First-principles data

When the (110) surface of Ag1 In5 Mg4 (#123) (6.8 Å film) is calculated with hybrid DFT (HSE06), the calculated band gap Eg is 0.0 eV.